DFT results

PBEsol predicts that YPd2Ge2 (space group #139) (uniaxially strained by -0.5% along [100]) has a N(E) within ~0.2 eV of EF of 0.533 states/eV per atom, an E_strain of 0.115 meV per atom and a uniaxial stress (tension positive) of -0.468 GPa.
MVS gives WMo2 (space group #2) (under biaxial strain of +1.5% in the (010) plane) a N(E) within ~0.2 eV of EF of 0.515 states/eV per atom.
LDA predicts that TaNiGa (space group #187) has a N(E) within ~0.2 eV of EF of 0.748 states/eV per atom and an average band velocity magnitude at EF of 2.891 10⁵ m/s.
r2SCAN predicts that SrHfPd2Al (space group #119) has a N(E) within ~0.2 eV of EF of 0.867 states/eV per atom, an isotropically averaged Drude plasma energy of 3.740 eV, a Drude ħω_p (ab-plane component) of 4.085 eV, an ωp ∥ c of 2.929 eV, a mean ρ0 × λ over crystal directions of 13.36 10⁻¹⁶ Ω m² and an in-plane ρλ product of 11.77 10⁻¹⁶ Ω m².
r2SCAN predicts that Rh2MgIn (space group #123) has a N(E) within ~0.2 eV of EF of 0.313 states/eV per atom and an average band velocity magnitude at EF of 6.752 10⁵ m/s.
PBEsol gives NiAu3In2 (space group P-3m1) a N(E) within ~0.2 eV of EF of 0.326 states/eV per atom.
LDA predicts that Nb2PtAu (space group #139) has a N(E) within ~0.2 eV of EF of 0.699 states/eV per atom and an average band velocity magnitude at EF of 5.432 10⁵ m/s.
revTPSS predicts that Mg2Ge (space group P4/nmm) has a N(E) within ~0.2 eV of EF of 0.276 states/eV per atom.
PBEsol+SOC gives FeCd2Ag (space group #123) (under biaxial strain of +2% in the (001) plane) a N(E) within ~0.2 eV of EF of 0.584 states/eV per atom, a highest spin moment of any atom of 2.600 μ_B and a magnitude of the largest atomic orbital magnetic moment of 0.091 μ_B.
HSE03 predicts that VMo5 (space group #65) has a N(E) within ~0.2 eV of EF of 0.462 states/eV per atom.
LAK predicts that NbNi2 (space group #63) (under biaxial strain of -0.8% in the (001) plane) has a N(E) within ~0.2 eV of EF of 0.468 states/eV per atom.
r2SCAN gives HfMo3CN3 (space group #38) a N(E) within ~0.2 eV of EF of 0.420 states/eV per atom.
AM05 predicts that TiIn (space group #123) has a N(E) within ~0.2 eV of EF of 0.854 states/eV per atom and an average band velocity magnitude at EF of 3.522 10⁵ m/s.
PBEsol predicts that Ti4ZrN4 (space group #87) (under biaxial strain of -1.5% in the (001) plane) has a N(E) within ~0.2 eV of EF of 0.473 states/eV per atom, an E_strain of 8.362 meV per atom and an average in-plane stress (tensile positive) of -8.451 GPa.
PBEsol gives VW3CN3 (space group #38) a N(E) within ~0.2 eV of EF of 0.409 states/eV per atom, a Voigt–Reuss–Hill shear modulus of 243.9 GPa, a VRH-averaged elastic modulus E of 605.5 GPa, a VRH Poisson's ratio of 0.241, a vL (polycrystal) of 7.142 km s⁻¹ and a polycrystalline transverse sound velocity of 4.171 km s⁻¹.
AM05 gives Y2IrSi (space group #38) (uniaxially strained by +2% along [001]) a N(E) within ~0.2 eV of EF of 0.719 states/eV per atom and an average band velocity magnitude at EF of 2.968 10⁵ m/s.
r2SCAN predicts that MgLuPdAg (space group #216) has a N(E) within ~0.2 eV of EF of 0.558 states/eV per atom, an average band velocity magnitude at EF of 7.115 10⁵ m/s, an isotropically averaged Drude plasma energy of 6.701 eV and a mean ρ0 × λ over crystal directions of 8.846 10⁻¹⁶ Ω m².
r2SCAN gives Ir2CoCuAl4 (space group #21) a N(E) within ~0.2 eV of EF of 0.279 states/eV per atom, a spin polarization around the Fermi energy of -77.88 % and a highest spin moment of any atom of 1.584 μ_B.
WC predicts that LaRu (space group #194) (remark: doubtful) has a N(E) within ~0.2 eV of EF of 0.534 states/eV per atom.
AM05 gives NbMoSi (space group P-62m) a N(E) within ~0.2 eV of EF of 0.387 states/eV per atom.
HSE06 predicts that TiVGe (space group I4/mmm) (+1% uniaxial strain along [100], other dimensions held) has a N(E) within ~0.2 eV of EF of 0.422 states/eV per atom, an E_strain of 0.907 meV per atom and a uniaxial stress (tension positive) of 1.875 GPa.
revTPSS gives Zr2MoPd (space group #123) (in the unit cell of Ti2MoPd) a N(E) within ~0.2 eV of EF of 0.525 states/eV per atom and an average band velocity magnitude at EF of 3.565 10⁵ m/s.
HSE06 gives Au2AgIn2Sn (space group #115) (under biaxial strain of -1.5% in the (001) plane) a N(E) within ~0.2 eV of EF of 0.275 states/eV per atom and an average in-plane stress (tensile positive) of -1.020 GPa.
HISS gives Ni6Zn2N (space group Fm-3m) a N(E) within ~0.2 eV of EF of 0.443 states/eV per atom.